When tetragonal Ta<sub>4</sub>CrMn<sub>3</sub> [P4/mmm] is calculated with r²SCAN, the density of states at the Fermi energy is 0.32 per eV per atom.
When rhombohedral Co<sub>2</sub>S<sub>3</sub> (cobalt(III) sulfide) [R-3] is calculated with r²SCAN, the density of states at the Fermi energy is 0.38 per eV per atom.
When tetragonal TbCoSi<sub>3</sub> [I4mm] is calculated with r²SCAN, the density of states at the Fermi energy is 0.29 per eV per atom.
When tetragonal ZrNi<sub>12</sub> [I4/mmm] is calculated with r²SCAN, the density of states at the Fermi energy is 1.22 per eV per atom.
We ran r²SCAN on tetragonal Y<sub>5</sub>Pd<sub>2</sub>Bi [I4/mcm] and found that its density of states at the Fermi energy is 0.71 per eV per atom.
We ran r²SCAN on La2ScRh4Si3 [P-4m2] and found that its density of states at the Fermi energy is 0.52 per eV per atom.
We ran r²SCAN on orthorhombic TaNb<sub>12</sub>Pt<sub>3</sub> [Pmmm] and found that its density of states at the Fermi energy is 0.94 per eV per atom.
We ran r²SCAN on monoclinic LaPdAl<sub>11</sub> [C2/m] and found that its density of states at the Fermi energy is 0.42 per eV per atom.